Computed values

r2SCAN predicts that CaAuAl in No. 62 has a r.m.s. amplitude of vibration of calcium parallel to the a axis at 298 K of 0.099 Å, a b-axis RMS displacement of Ca at 298 K of 0.096 Å, a r.m.s. amplitude of thermal vibration of Ca along the c-axis at T = 298 K of 0.102 Å, a r.m.s. amplitude of vibration of gold parallel to the a axis at 298 K of 0.094 Å, a b-axis RMS displacement of Au at 298 K of 0.088 Å and a r.m.s. amplitude of thermal vibration of Au along the c-axis at T = 298 K of 0.102 Å.
r2SCAN predicts that Sr3Ga3Ge2TaO14 in P321 has a r.m.s. amplitude of thermal vibration of Sr along the c-axis at T = 298 K of 0.085 Å, a 298 K rms displacement ⟨u_⊥c²⟩^(1/2) of strontium atoms of 0.089 Å, a r.m.s. amplitude of thermal vibration of Ga along the c-axis at T = 298 K of 0.071 Å, a 298 K rms displacement ⟨u_⊥c²⟩^(1/2) of gallium atoms of 0.077 Å, a r.m.s. amplitude of thermal vibration of Ge along the c-axis at T = 298 K of 0.072 Å and a 298 K rms displacement ⟨u_⊥c²⟩^(1/2) of germanium atoms of 0.075 Å.
r²SCAN+U predicts that NaFe(SeO4)2 in C2/m has a r.m.s. amplitude of vibration of sodium parallel to the a axis at 298 K of 0.146 Å, a b-axis RMS displacement of Na at 298 K of 0.187 Å, a r.m.s. amplitude of thermal vibration of Na along the c-axis at T = 298 K of 0.118 Å, a r.m.s. amplitude of vibration of iron parallel to the a axis at 298 K of 0.095 Å, a b-axis RMS displacement of Fe at 298 K of 0.081 Å and a r.m.s. amplitude of thermal vibration of Fe along the c-axis at T = 298 K of 0.095 Å.
r2SCAN gives CaBe2Ge2-type CeNi$_{2}$As$_{2}$ a r.m.s. amplitude of thermal vibration of Ce along the c-axis at T = 298 K of 0.079 Å, a 298 K rms displacement ⟨u_⊥c²⟩^(1/2) of cerium atoms of 0.075 Å, a r.m.s. amplitude of thermal vibration of Ni along the c-axis at T = 298 K of 0.082 Å, a 298 K rms displacement ⟨u_⊥c²⟩^(1/2) of nickel atoms of 0.111 Å, a r.m.s. amplitude of thermal vibration of As along the c-axis at T = 298 K of 0.077 Å and a 298 K rms displacement ⟨u_⊥c²⟩^(1/2) of arsenic atoms of 0.082 Å.
r2SCAN predicts that CsLiCrO$_{4}$ in No. 14 has a r.m.s. amplitude of vibration of chromium parallel to the a axis at 298 K of 0.119 Å, a b-axis RMS displacement of Cr at 298 K of 0.128 Å, a r.m.s. amplitude of thermal vibration of Cr along the c-axis at T = 298 K of 0.117 Å, a r.m.s. amplitude of vibration of oxygen parallel to the a axis at 298 K of 0.164 Å, a b-axis RMS displacement of O at 298 K of 0.175 Å and a r.m.s. amplitude of thermal vibration of O along the c-axis at T = 298 K of 0.171 Å.
r2SCAN gives Ac$_{2}$BiIrO$_{8}$ in No. 2 a r.m.s. amplitude of vibration of iridium parallel to the a axis at 298 K of 0.071 Å, a b-axis RMS displacement of Ir at 298 K of 0.066 Å, a r.m.s. amplitude of thermal vibration of Ir along the c-axis at T = 298 K of 0.056 Å, a r.m.s. amplitude of vibration of oxygen parallel to the a axis at 298 K of 0.106 Å, a b-axis RMS displacement of O at 298 K of 0.097 Å and a r.m.s. amplitude of thermal vibration of O along the c-axis at T = 298 K of 0.085 Å.
r²SCAN+rVV10 predicts that TaNiTe5 in Cmcm has a r.m.s. amplitude of vibration of nickel parallel to the a axis at 298 K of 0.086 Å, a b-axis RMS displacement of Ni at 298 K of 0.110 Å, a r.m.s. amplitude of thermal vibration of Ni along the c-axis at T = 298 K of 0.080 Å, a r.m.s. amplitude of vibration of tantalum parallel to the a axis at 298 K of 0.074 Å, a b-axis RMS displacement of Ta at 298 K of 0.090 Å and a r.m.s. amplitude of thermal vibration of Ta along the c-axis at T = 298 K of 0.076 Å.
r2SCAN gives BaBiO(BO3) in Pnma a r.m.s. amplitude of vibration of barium parallel to the a axis at 298 K of 0.093 Å, a b-axis RMS displacement of Ba at 298 K of 0.098 Å, a r.m.s. amplitude of thermal vibration of Ba along the c-axis at T = 298 K of 0.086 Å, a r.m.s. amplitude of vibration of bismuth parallel to the a axis at 298 K of 0.094 Å, a b-axis RMS displacement of Bi at 298 K of 0.082 Å and a r.m.s. amplitude of thermal vibration of Bi along the c-axis at T = 298 K of 0.097 Å.
r2SCAN gives NaGeSbO$_{5}$ in No. 15 a r.m.s. amplitude of vibration of sodium parallel to the a axis at 298 K of 0.128 Å, a b-axis RMS displacement of Na at 298 K of 0.088 Å, a r.m.s. amplitude of thermal vibration of Na along the c-axis at T = 298 K of 0.210 Å, a r.m.s. amplitude of vibration of germanium parallel to the a axis at 298 K of 0.064 Å, a b-axis RMS displacement of Ge at 298 K of 0.059 Å and a r.m.s. amplitude of thermal vibration of Ge along the c-axis at T = 298 K of 0.068 Å.
r²SCAN+U gives MgMnTeO$_{6}$ in No. 149 a r.m.s. amplitude of thermal vibration of O along the c-axis at T = 298 K of 0.074 Å and a 298 K rms displacement ⟨u_⊥c²⟩^(1/2) of oxygen atoms of 0.070 Å.
r2SCAN gives SrMg$_{2}$S$_{3}$ in No. 164 a r.m.s. amplitude of thermal vibration of Sr along the c-axis at T = 298 K of 0.092 Å, a 298 K rms displacement ⟨u_⊥c²⟩^(1/2) of strontium atoms of 0.084 Å, a r.m.s. amplitude of thermal vibration of Mg along the c-axis at T = 298 K of 0.100 Å, a 298 K rms displacement ⟨u_⊥c²⟩^(1/2) of magnesium atoms of 0.106 Å, a r.m.s. amplitude of thermal vibration of S along the c-axis at T = 298 K of 0.085 Å and a 298 K rms displacement ⟨u_⊥c²⟩^(1/2) of sulfur atoms of 0.088 Å.
r2SCAN gives cotunnite HfO$_{2}$ in No. 62 a r.m.s. amplitude of vibration of hafnium parallel to the a axis at 298 K of 0.053 Å, a b-axis RMS displacement of Hf at 298 K of 0.055 Å, a r.m.s. amplitude of thermal vibration of Hf along the c-axis at T = 298 K of 0.054 Å, a r.m.s. amplitude of vibration of oxygen parallel to the a axis at 298 K of 0.067 Å, a b-axis RMS displacement of O at 298 K of 0.072 Å and a r.m.s. amplitude of thermal vibration of O along the c-axis at T = 298 K of 0.066 Å.
r2SCAN predicts that MgAuF$_{5}$ in No. 2 has a r.m.s. amplitude of vibration of fluorine parallel to the a axis at 298 K of 0.137 Å, a b-axis RMS displacement of F at 298 K of 0.128 Å and a r.m.s. amplitude of thermal vibration of F along the c-axis at T = 298 K of 0.134 Å.
r2SCAN predicts that MnFeB$_{2}$ in No. 38 has a r.m.s. amplitude of vibration of boron parallel to the a axis at 298 K of 0.058 Å, a b-axis RMS displacement of B at 298 K of 0.065 Å and a r.m.s. amplitude of thermal vibration of B along the c-axis at T = 298 K of 0.064 Å.
r²SCAN+rVV10 gives La$_{3}$AlVSe$_{7}$ in No. 173 a r.m.s. amplitude of thermal vibration of La along the c-axis at T = 298 K of 0.104 Å, a 298 K rms displacement ⟨u_⊥c²⟩^(1/2) of lanthanum atoms of 0.096 Å, a r.m.s. amplitude of thermal vibration of Al along the c-axis at T = 298 K of 0.087 Å, a 298 K rms displacement ⟨u_⊥c²⟩^(1/2) of aluminum atoms of 0.103 Å, a r.m.s. amplitude of thermal vibration of V along the c-axis at T = 298 K of 0.093 Å and a 298 K rms displacement ⟨u_⊥c²⟩^(1/2) of vanadium atoms of 0.088 Å.
r²SCAN+rVV10 gives Cs2Ba3Cu2Sb2S10 in C2/m a r.m.s. amplitude of vibration of copper parallel to the a axis at 298 K of 0.158 Å, a b-axis RMS displacement of Cu at 298 K of 0.125 Å, a r.m.s. amplitude of thermal vibration of Cu along the c-axis at T = 298 K of 0.134 Å, a r.m.s. amplitude of vibration of antimony parallel to the a axis at 298 K of 0.109 Å, a b-axis RMS displacement of Sb at 298 K of 0.109 Å and a r.m.s. amplitude of thermal vibration of Sb along the c-axis at T = 298 K of 0.116 Å.
r²SCAN+rVV10 gives HgBeTe2 in I-42d a r.m.s. amplitude of thermal vibration of Hg along the c-axis at T = 298 K of 0.161 Å, a 298 K rms displacement ⟨u_⊥c²⟩^(1/2) of mercury atoms of 0.143 Å, a r.m.s. amplitude of thermal vibration of Be along the c-axis at T = 298 K of 0.115 Å, a 298 K rms displacement ⟨u_⊥c²⟩^(1/2) of beryllium atoms of 0.116 Å, a r.m.s. amplitude of thermal vibration of Te along the c-axis at T = 298 K of 0.109 Å and a 298 K rms displacement ⟨u_⊥c²⟩^(1/2) of tellurium atoms of 0.105 Å.
r²SCAN+U gives orthorhombic NdFeO$_{3}$ a r.m.s. amplitude of vibration of oxygen parallel to the a axis at 298 K of 0.078 Å, a b-axis RMS displacement of O at 298 K of 0.077 Å and a r.m.s. amplitude of thermal vibration of O along the c-axis at T = 298 K of 0.077 Å.
r2SCAN predicts that Pb$_{3}$(IO$_{3}$)$_{2}$Cl$_{4}$ in No. 15 has a r.m.s. amplitude of vibration of lead parallel to the a axis at 298 K of 0.140 Å, a b-axis RMS displacement of Pb at 298 K of 0.137 Å, a r.m.s. amplitude of thermal vibration of Pb along the c-axis at T = 298 K of 0.162 Å, a r.m.s. amplitude of vibration of iodine parallel to the a axis at 298 K of 0.108 Å, a b-axis RMS displacement of I at 298 K of 0.108 Å and a r.m.s. amplitude of thermal vibration of I along the c-axis at T = 298 K of 0.110 Å.
r²SCAN+rVV10 gives Ag$_{2}$HgGeTe$_{4}$ in No. 82 a r.m.s. amplitude of thermal vibration of Te along the c-axis at T = 298 K of 0.153 Å and a 298 K rms displacement ⟨u_⊥c²⟩^(1/2) of tellurium atoms of 0.147 Å.
r2SCAN predicts that alpha-FeP$_{4}$ in No. 14 has a r.m.s. amplitude of vibration of iron parallel to the a axis at 298 K of 0.050 Å, a b-axis RMS displacement of Fe at 298 K of 0.051 Å, a r.m.s. amplitude of thermal vibration of Fe along the c-axis at T = 298 K of 0.052 Å, a r.m.s. amplitude of vibration of phosphorus parallel to the a axis at 298 K of 0.059 Å, a b-axis RMS displacement of P at 298 K of 0.059 Å and a r.m.s. amplitude of thermal vibration of P along the c-axis at T = 298 K of 0.060 Å.
r²SCAN+rVV10 predicts that Rb$_{2}$CeSc$_{2}$S$_{6}$ in No. 12 has a r.m.s. amplitude of vibration of scandium parallel to the a axis at 298 K of 0.087 Å, a b-axis RMS displacement of Sc at 298 K of 0.089 Å, a r.m.s. amplitude of thermal vibration of Sc along the c-axis at T = 298 K of 0.109 Å, a r.m.s. amplitude of vibration of sulfur parallel to the a axis at 298 K of 0.097 Å, a b-axis RMS displacement of S at 298 K of 0.098 Å and a r.m.s. amplitude of thermal vibration of S along the c-axis at T = 298 K of 0.103 Å.
r2SCAN predicts that YNiAl$_{2}$ in No. 63 has a r.m.s. amplitude of vibration of aluminum parallel to the a axis at 298 K of 0.076 Å, a b-axis RMS displacement of Al at 298 K of 0.092 Å and a r.m.s. amplitude of thermal vibration of Al along the c-axis at T = 298 K of 0.071 Å.
r2SCAN gives YZnAsO in No. 166 a r.m.s. amplitude of thermal vibration of O along the c-axis at T = 298 K of 0.076 Å and a 298 K rms displacement ⟨u_⊥c²⟩^(1/2) of oxygen atoms of 0.086 Å.
r²SCAN+U gives CsFe2F6 in Pnma a r.m.s. amplitude of vibration of fluorine parallel to the a axis at 298 K of 0.134 Å, a b-axis RMS displacement of F at 298 K of 0.130 Å and a r.m.s. amplitude of thermal vibration of F along the c-axis at T = 298 K of 0.131 Å.
r2SCAN gives Mg$_{2}$ScCr$_{3}$S$_{8}$ in No. 166 a r.m.s. amplitude of thermal vibration of Mg along the c-axis at T = 298 K of 0.096 Å, a 298 K rms displacement ⟨u_⊥c²⟩^(1/2) of magnesium atoms of 0.094 Å, a r.m.s. amplitude of thermal vibration of Sc along the c-axis at T = 298 K of 0.087 Å, a 298 K rms displacement ⟨u_⊥c²⟩^(1/2) of scandium atoms of 0.098 Å, a r.m.s. amplitude of thermal vibration of Cr along the c-axis at T = 298 K of 0.082 Å and a 298 K rms displacement ⟨u_⊥c²⟩^(1/2) of chromium atoms of 0.078 Å.
r2SCAN predicts that BaCa$_{2}$MgSi$_{2}$O$_{8}$ in No. 147 has a r.m.s. amplitude of thermal vibration of Si along the c-axis at T = 298 K of 0.058 Å, a 298 K rms displacement ⟨u_⊥c²⟩^(1/2) of silicon atoms of 0.066 Å, a r.m.s. amplitude of thermal vibration of O along the c-axis at T = 298 K of 0.084 Å and a 298 K rms displacement ⟨u_⊥c²⟩^(1/2) of oxygen atoms of 0.095 Å.
r²SCAN+U predicts that orthorhombic perovskite SmFeO$_{3}$ has a r.m.s. amplitude of vibration of oxygen parallel to the a axis at 298 K of 0.075 Å, a b-axis RMS displacement of O at 298 K of 0.077 Å and a r.m.s. amplitude of thermal vibration of O along the c-axis at T = 298 K of 0.076 Å.
r2SCAN gives BiScO$_{4}$ in No. 13 a r.m.s. amplitude of vibration of bismuth parallel to the a axis at 298 K of 0.061 Å, a b-axis RMS displacement of Bi at 298 K of 0.060 Å, a r.m.s. amplitude of thermal vibration of Bi along the c-axis at T = 298 K of 0.057 Å, a r.m.s. amplitude of vibration of scandium parallel to the a axis at 298 K of 0.067 Å, a b-axis RMS displacement of Sc at 298 K of 0.071 Å and a r.m.s. amplitude of thermal vibration of Sc along the c-axis at T = 298 K of 0.066 Å.
r2SCAN predicts that Zn$_{3}$Ti$_{2}$O$_{7}$ in No. 36 has a r.m.s. amplitude of vibration of oxygen parallel to the a axis at 298 K of 0.082 Å, a b-axis RMS displacement of O at 298 K of 0.078 Å and a r.m.s. amplitude of thermal vibration of O along the c-axis at T = 298 K of 0.081 Å.
r²SCAN+U gives farringtonite-type MgCo$_{2}$(PO$_{4}$)$_{2}$ a r.m.s. amplitude of vibration of magnesium parallel to the a axis at 298 K of 0.079 Å, a b-axis RMS displacement of Mg at 298 K of 0.079 Å, a r.m.s. amplitude of thermal vibration of Mg along the c-axis at T = 298 K of 0.085 Å, a r.m.s. amplitude of vibration of cobalt parallel to the a axis at 298 K of 0.082 Å, a b-axis RMS displacement of Co at 298 K of 0.075 Å and a r.m.s. amplitude of thermal vibration of Co along the c-axis at T = 298 K of 0.083 Å.
r²SCAN+rVV10 predicts that Pr$_{2}$Br$_{5}$ in No. 11 has a r.m.s. amplitude of vibration of praseodymium parallel to the a axis at 298 K of 0.119 Å, a b-axis RMS displacement of Pr at 298 K of 0.094 Å, a r.m.s. amplitude of thermal vibration of Pr along the c-axis at T = 298 K of 0.108 Å, a r.m.s. amplitude of vibration of bromine parallel to the a axis at 298 K of 0.118 Å, a b-axis RMS displacement of Br at 298 K of 0.118 Å and a r.m.s. amplitude of thermal vibration of Br along the c-axis at T = 298 K of 0.118 Å.